Simulation summary

crystal  space group  system  theory  remark  result
triclinic ordered Hf0.5Zr0.5Si2  P-1, triclinic  -  r²SCAN  -  transverse elastic wave velocity in the polycrystal 3.932 km/s; Debye temperature from elastic constants 507.9 K
SrRh2  P63/mmc  -  LDA  doubtful: it includes the strain energy of another functional's geometry  formation energy per atom -0.3 eV/atom
monoclinic BeZn3SeTe3  Cm, monoclinic  -  HISS  -  hole effective mass mh* harmonically averaged over directions 0.333 mₑ; isotropic shear modulus μ (Hill approximation) 30.46 GPa; E_Hill 77.58 GPa; ν_VRH 0.273; polycrystalline longitudinal elastic wave velocity vl 4.236 km/s; transverse elastic wave velocity in the polycrystal 2.365 km/s
Sr2Au4InSn3  P-4m2  -  BEEF-vdW  -  density of states N(E) averaged over approximately EF ± 0.4 eV 0.405 states/eV per atom
(0001) hexagonal CoAl3 surface  P6_3/mmc, hexagonal  11.2 Å thick layer  r2SCAN+rVV10  -  E_vac − EF 3.7 eV
CaCu2GaGe  Imm2  (010) surface, 12.2 Å film  PBEsol  -  surface energy σ 1.2 J/m²
orthorhombic zinc(II) oxide  Pbca, orthorhombic  neutral native Zn interstitial, 32-site supercell  r²SCAN  -  maximum host-atom displacement 1.031 Å
hexagonal CaMg6In4  P-6m2, hexagonal  -  HSE06  -  density of states N(E) averaged over approximately EF ± 0.4 eV 0.319 states/eV per atom
ZrTa3Ga2  Fmm2  (110) surface, 6.7 Å film  AM05  -  density of states N(E) averaged over approximately EF ± 0.2 eV 0.920 states/eV per atom
ZrInAl2  I-4m2  (100) surface, 8.0 Å film  r²SCAN  -  calculated energy band gap 0.0 eV
monoclinic SrYAuSe3  P2_1/m, monoclinic  -  PET-OMAD-S (machine-learned potential)  -  formation energy per atom -1.5 eV/atom
VPdNi6  P4/mmm  neutral Ni-on-Pd antisite, 32-atom cell, from the pure elements  LDA  doubtful: it includes the strain energy of another functional's geometry  energy of formation 0.2 eV
tetragonal ordered Mg0.5Cd1.5TaPd9  I4mm, tetragonal  -  HSE06  -  calculated energy band gap 0.0 eV
(110) tetragonal Y4ZnAl3 surface  P4/mmm, tetragonal  12.4 Å thick layer  r²SCAN  -  E_vac − EF 3.5 eV
tetragonal BaPtZn3  I4mm, tetragonal  neutral Zn vacancy (4-fold site), 25-site supercell  r²SCAN  -  avg. 1NN radial relaxation around the defect (+ outward, − inward) 0.120 Å; maximum host-atom displacement 0.286 Å
monoclinic Pt5Se2S2  Pc, monoclinic  -  PBEsol  -  density of states N(E) averaged over approximately EF ± 0.4 eV 0.317 states/eV per atom; excess enthalpy over a mechanical mixture of P21/c Pt5Se4 and P21/c Pt5S4 5.678 meV per atom